Computed values

| Compound | Symmetry | System | Theory | Remark | Result |
|---|---|---|---|---|---|
| tetragonal Ti2NiB2 | P4/mbm, tetragonal | nickel-site manganese, 1 in 8 | r²SCAN | - | substitutional energy 0.25 eV |
| rhombohedral La2Zr3Zn2 | R3m, rhombohedral | - | MACE-MPA-0 (machine-learned potential) | without LO-TO splitting | highest-frequency Γ mode without LO–TO splitting 161 cm^-1 |
| (11-20)-oriented rhombohedral Sr2AuN surface | R-3m, rhombohedral | 7.6 Å film | rev-vdW-DF2 | - | surface energy γ 0.79 J/m² |
| (100)-oriented tetragonal ordered ZnS0.25Te0.75 surface | I-42m, tetragonal | 11.8 Å film | PBEsol | - | ionization energy 4.86 eV |
| Ta7Cr6 | - | (10-11) film, about 8 Å thick | HSE06 | - | calculated band gap 0.00 eV |
| monoclinic ordered Sn0.125Ge0.8125Si0.0625 | Cm, monoclinic | - | HSEsol | - | density of states within about 0.4 eV of the Fermi energy 0.025 states/eV per atom |
| tetragonal CoPd12In3 | P4/mmm, tetragonal | neutral vacant palladium site (site 3 of 5), 32-atom cell, from the pure elements | MACE-MPA-0 (machine-learned potential) | - | formation enthalpy 1.06 eV |
| monoclinic CaMnCl6 | C2, monoclinic | - | HSE06 | - | maximum site-projected spin moment 3.299 μB |
| cubic La3AlO | Pm-3m, cubic | neutral antisite aluminum on the lanthanum sublattice, 40-atom cell, from the pure elements | r²SCAN | doubtful | formation enthalpy 2.00 eV |
| SrBiO3 | R3 | neutral Sr vacancy (site 2 of 2), 30-atom cell | TM | doubtful: the moment doesn't fit the electron count, so bands are partly filled on this k-mesh | M_tot per cell 0.875 μB; maximum site-projected spin moment 0.124 μB |
| LiAuP2 | C2/m | Sb substituting for P, 3.12% Sb | HSE06 | - | cell parameter a 9.271 Å; length of lattice vector b 3.279 Å; lattice constant c 5.739 Å; ⟨d⟩ from the doped site to its 6 NNs 2.705 Å; relative variation of the volume per atom 0.989 % |
| rhombohedral PbZnTe2 | R3m, rhombohedral | nanosheet, 1 layer | rVV10 | doubtful | CBM depth below vacuum 4.51 eV |
| Cd2HgTe3 | Pmn21 | (100) surface, 9.2 Å film | r²SCAN+D3(BJ)-ATM | - | ionization energy 5.39 eV |
| monoclinic Bi2Sb4Se4Te5 | Cm, monoclinic | nanosheet, 1 layer | HISS | doubtful | ionization energy 5.44 eV |
| monoclinic Pd3Au2SnAs2 | Cm, monoclinic | - | rev-vdW-DF2 | doubtful: it includes the strain energy of another functional's geometry | alloy formation enthalpy from the Immm parent compounds Au5SnAs2 and Pd5SnAs2 -10.29 meV/atom |
| orthorhombic ordered In0.75Ga0.25As | Amm2, orthorhombic | - | PBEsol | - | volume per atom 28.3 Å³/atom |
| M-YNbO4 | - | oxygen-site carbon (4-fold site), 1 in 16 | r²SCAN | - | M_tot per cell 2 μB; maximum site-projected spin moment 1.057 μB |
| Ba3IrC3N3 | P63/m | (0001) surface, 5.7 Å film | LDA | - | ionization energy 1.71 eV |
| (10-10)-oriented trigonal Ba3FeSb2O6 surface | P-3m1, trigonal | 15.0 Å film | HSE06 | not the ground state; doubtful: the cells may be in different spin or electronic states, so their differences needn't come from the stated change | work function φ 2.58 eV |
| rhombohedral HfTi2Cr2N5 | R3m, rhombohedral | titanium-site molybdenum (site 1 of 2), 1 in 8 | r²SCAN | - | density of states within about 0.4 eV of the Fermi energy 0.259 states/eV per atom; degree of spin polarisation around E_F -23.63 %; M_tot per cell 20.42 μB; maximum site-projected spin moment 2.674 μB |
| orthorhombic Mg3Zn4O7 | Imm2, orthorhombic | magnesium-site lanthanum (site 2 of 2), 1 in 6 | HSE06 | doubtful: it includes the strain energy of another functional's geometry | substitutional energy 0.43 eV |
| trigonal PdAu3Sn6 | P3m1, trigonal | - | optPBE-vdW | doubtful: it includes the strain energy of another functional's geometry | ΔE_f -0.18 eV per atom |
| monoclinic Ga7PAs5Sb | Cm, monoclinic | neutral vacant arsenic site (site 2 of 5), 42-atom cell, from the pure elements | LDA | doubtful: it includes the strain energy of another functional's geometry | formation enthalpy 3.44 eV |
| ZrSeTe | - | neutral Zr vacancy in a sheet, 36-atom cell | HSE12s | - | calculated widest band gap in the vicinity of the Fermi level 1.106 eV; calculated highest occupied to lowest unoccupied eigenvalue gap 1.106 eV |